DFT results

At the r2SCAN level, hexagonal Al1 Sc6 Sn2 in P-62m shows a ΔE_f of -0.54 eV per atom.
At the r2SCAN+rVV10 level, triclinic C24H20N4O4 in P-1 shows a ΔE_f of -0.18 eV per atom.
At the r2SCAN+rVV10 level, monoclinic Br4 Sn1 Sr1 in C2/m shows a ΔE_f of -1.57 eV per atom.
According to r2SCAN, orthorhombic FrOH·H2O in Amm2 has a ΔE_f of -1.27 eV per atom.
According to r2SCAN, Ni5SbAs in P4/mmm has a ΔE_f of -0.17 eV per atom.
At the r2SCAN level, monoclinic Am2 K3 O6 Sr1 in C2/m shows a ΔE_f of -2.55 eV per atom.
According to r2SCAN+rVV10, Cs3ScSb2Te6 in C2/m has a ΔE_f of -0.91 eV per atom.
At the r2SCAN+rVV10 level, rhombohedral K2 Np3 Pb1 S8 in R3m shows a ΔE_f of -1.55 eV per atom.
As measured, Au1 Sn1 (nickel arsenide structure, P63/mmc) has a formation enthalpy of -31 kJ/mol. At the r2SCAN level, tetragonal Au1 Sn1 in I4/mmm shows a ΔE_f of -0.04 eV per atom.
At the r2SCAN+U level, NaAgPuBr6 in P-31c shows a ΔE_f of -1.38 eV per atom.
At the r2SCAN level, tetragonal As1 La1 Rh2 Sb1 in P4/nmm shows a ΔE_f of -1.04 eV per atom.
According to r2SCAN+rVV10, monoclinic Fr1 I6 K5 in C2/m has a ΔE_f of -1.68 eV per atom.